Compound & Case & Theory & Remark & Result \\
\hline
bare copper(111) & reaction AlMe3 → AlMe2* + Me* (AlMe3 = trimethylaluminium), 0.88 nm² periodic slab, gas held at 10 Pa & transition-state theory on rev-vdW-DF2//r2SCAN+rVV10 & this method missed its lab check on sticking probabilities; a lower path may exist; the product can fall back, so it assumes a further step that takes 1 s & log10 of the site-normalised net rate (s⁻¹) at 150 °C, parallel reactions not considered -4.5; log10 of the site-normalised net rate (s⁻¹) at 250 °C, parallel reactions not considered -6.1; log10 of the site-normalised net rate (s⁻¹) at 350 °C, parallel reactions not considered -7.1; log10 of the site-normalised net rate (s⁻¹) at 450 °C, parallel reactions not considered -7.8 \\
bare molybdenum(110) & reaction MoOCl4 → MoOCl3* + Cl* at a full inhibitor layer of bis(dimethylamino)dimethylsilane (bound by SiMe2(NMe2)2 → SiC6H17N2* + ½ H2; 2.0 per nm²), 1.54 nm² periodic slab, gas held at 10 Pa & transition-state theory on r2SCAN+rVV10 & not checked against measurements; a product has no bond to the surface, and might desorb; an upper limit; the adsorbed precursor is ionized, so this holds only at about one per cell; the inhibitors move aside, over an unknown barrier; with estimated vibrations & log10 of the site-normalised net rate (s⁻¹) at 250 °C, parallel reactions not considered 4.2; log10 of the site-normalised net rate (s⁻¹) at 400 °C, parallel reactions not considered 4.1; log10 of the site-normalised net rate (s⁻¹) at 550 °C, parallel reactions not considered 4.1 \\
amorphous HfO₂ surface with an OH density of 6.7 nm⁻² & reaction [C4H10O3Si]H* + HfCp(NMe2)3 → [C4H10O3Si]Hf(C5H5)(NMe2)2* + HNMe2 (HfCp(NMe2)3 = (cyclopentadienyl)tris(dimethylamido)hafnium) at a full inhibitor layer of butyltrihydroxysilane (bound by Si(nBu)(OH)3 + OH* → SiC4H11O3* + H2O; 4.2 per nm²), less one molecule per cell,, 1.19 nm² periodic slab, gas held at 10 Pa & transition-state theory on r2SCAN+rVV10 & not checked against measurements; an unconfirmed saddle; one patch of a glass that a learned potential made; the reference layer relaxed to a lower form; the separated products may be too high; with estimated vibrations & log10 of the site-normalised net rate (s⁻¹) at 150 °C, parallel reactions not considered 3.8; log10 of the site-normalised net rate (s⁻¹) at 250 °C, parallel reactions not considered 2.4; log10 of the site-normalised net rate (s⁻¹) at 350 °C, parallel reactions not considered 1.4 \\
amorphous Al₂O₃ surface with an OH density of 7.2 nm⁻² & reaction Mo(cht)(CO)3 → Mo(cht)(CO)2* + CO (Mo(cht)(CO)3 = tricarbonyl(cycloheptatriene)molybdenum) at a full inhibitor layer of aniline (bound by aniline + OH* → C6H6N* + H2O; 4.5 per nm²), 1.11 nm² periodic slab, gas held at 10 Pa & transition-state theory on HSE06-D3(BJ)//r2SCAN+rVV10 & not checked against measurements; a structure isn't fully relaxed; from a constrained structure, not a true saddle; one patch of a glass that a learned potential made; other bonds change too; the final products' energy is unknown; the slab has a lower form; with estimated vibrations & log10 of the site-normalised net rate (s⁻¹) at 150 °C, parallel reactions not considered -97.2; log10 of the site-normalised net rate (s⁻¹) at 250 °C, parallel reactions not considered -79.0; log10 of the site-normalised net rate (s⁻¹) at 350 °C, parallel reactions not considered -66.7 \\
amorphous Si3N4 with 4.3 NH2 and 4.3 NH per nm², carrying the product of RuO4 → RuO4* (with new covalent bonds) & reaction RuO2(μ-O)2* + H2 → (RuO2(μ-O)2·H2)* (with its H-H bond parted), 1.16 nm² periodic slab, gas held at 10 Pa & transition-state theory on optB88-vdW//r2SCAN+rVV10 & not checked against measurements; a spin crossing wasn't calculated; its edge-sharing tetrahedra may be unusually reactive; one patch of a glass that a learned potential made; the precursor's own reaction is doubtful; the slab has a lower form & log10 of the site-normalised net rate (s⁻¹) at 150 °C, parallel reactions not considered -4.0; log10 of the site-normalised net rate (s⁻¹) at 250 °C, parallel reactions not considered -2.8; log10 of the site-normalised net rate (s⁻¹) at 350 °C, parallel reactions not considered -1.9; log10 of the site-normalised net rate (s⁻¹) at 450 °C, parallel reactions not considered -1.3 \\
bare ruthenium(0001) & reaction HfCpCl3 → C5H4Cl3Hf* + H* (by C-H scission; HfCpCl3 = trichloro(cyclopentadienyl)hafnium) at a full inhibitor layer of bis(dimethylamino)dimethylsilane (bound by SiMe2(NMe2)2 → SiC6H17N2* + ½ H2; 1.9 per nm²), 1.57 nm² periodic slab, gas held at 10 Pa & transition-state theory on r2SCAN+rVV10 & not checked against measurements; assumes that the H is carried off; the inhibitors move aside, over an unknown barrier; with estimated vibrations & log10 of the site-normalised net rate (s⁻¹) at 150 °C, parallel reactions not considered -6.7; log10 of the site-normalised net rate (s⁻¹) at 250 °C, parallel reactions not considered -5.8; log10 of the site-normalised net rate (s⁻¹) at 350 °C, parallel reactions not considered -5.2 \\
amorphous SiO₂ surface with an OH density of 4.1 nm⁻² & reaction O-H* + WCl5 → O-WCl4* + HCl at a full inhibitor layer of acetic acid (bound by AcOH + OH* → C2H3O2* + H2O; 3.4 per nm²), less one molecule per cell,, 1.45 nm² periodic slab, gas held at 10 Pa & transition-state theory on r2SCAN+rVV10 & not checked against measurements; an unconfirmed saddle; one patch of a glass that a learned potential made; the slab has a lower form; with estimated vibrations & log10 of the site-normalised net rate (s⁻¹) at 250 °C, parallel reactions not considered -1.6; log10 of the site-normalised net rate (s⁻¹) at 400 °C, parallel reactions not considered -1.5; log10 of the site-normalised net rate (s⁻¹) at 550 °C, parallel reactions not considered -1.3 \\
bare tungsten(110) & reaction HfCl4 → HfCl3* + Cl* at a full inhibitor layer of diethyl disulfide (bound by Et2S2 → 2 C2H5S*; 2.7 per nm²), less one molecule per cell,, 1.48 nm² periodic slab, gas held at 10 Pa & transition-state theory on optB88-vdW//r2SCAN+rVV10 & not checked against measurements; from a constrained structure, not a true saddle; the inhibitors move aside, over an unknown barrier; the rate leaves out the wait in a deeper state, so may be far too fast; the top may be a constrained point on the way into the layer; with estimated vibrations & log10 of the site-normalised net rate (s⁻¹) at 150 °C, parallel reactions not considered 4.2; log10 of the site-normalised net rate (s⁻¹) at 250 °C, parallel reactions not considered 4.1; log10 of the site-normalised net rate (s⁻¹) at 350 °C, parallel reactions not considered 3.3 \\
clean (100)-oriented TiN surface & reaction HfCl4 → HfCl3* + Cl* at a full inhibitor layer of 3-hexyne (bound by hexyne → C6H9* + ½ H2; 2.8 per nm²), less one molecule per cell,, 1.78 nm² periodic slab, gas held at 10 Pa & transition-state theory on rev-vdW-DF2//r2SCAN+rVV10 & not checked against measurements; its electronic state is in doubt; the product can fall back, so it assumes a further step that takes 1 s; with estimated vibrations & log10 of the site-normalised net rate (s⁻¹) at 150 °C, parallel reactions not considered -9.4; log10 of the site-normalised net rate (s⁻¹) at 250 °C, parallel reactions not considered -7.4; log10 of the site-normalised net rate (s⁻¹) at 350 °C, parallel reactions not considered -7.3 \\
hydroxylated monoclinic ZrO2(-111), with 4.5 bridging OH per nm² & reaction O-[C5H13O2Si]* + MoO2Cl2 → O-MoOCl2(O[C5H13O2Si])* at a full inhibitor layer of trimethoxy(propyl)silane (bound by Si(nPr)(OMe)3 + H* → SiC5H13O2* + CH4O; 2.3 per nm²), 1.33 nm² cell, gas at 10 Pa & transition-state theory on ωB97M-V//r2SCAN+rVV10 & not checked against measurements; from a constrained structure, not a true saddle; other bonds change too; the product can fall back, so it assumes a further step that takes 1 s; the true top may be higher; with estimated vibrations & log10 of the site-normalised net rate (s⁻¹) at 250 °C, parallel reactions not considered -10.4; log10 of the site-normalised net rate (s⁻¹) at 400 °C, parallel reactions not considered -11.4; log10 of the site-normalised net rate (s⁻¹) at 550 °C, parallel reactions not considered -12.0 \\
Si(100)-(2×1), with one H on each dimer atom & reaction Si-H* + SiHCl3 → Si-SiHCl2* + HCl, 1.18 nm² cell, gas at 10 Pa & transition-state theory on HSE06-D3(BJ)//r2SCAN+rVV10 & r2SCAN+rVV10 missed its lab check on sticking probabilities; with estimated vibrations & log10 of the site-normalised net rate (s⁻¹) at 150 °C, parallel reactions not considered -17.0; log10 of the site-normalised net rate (s⁻¹) at 250 °C, parallel reactions not considered -13.7; log10 of the site-normalised net rate (s⁻¹) at 350 °C, parallel reactions not considered -11.4; log10 of the site-normalised net rate (s⁻¹) at 450 °C, parallel reactions not considered -9.7 \\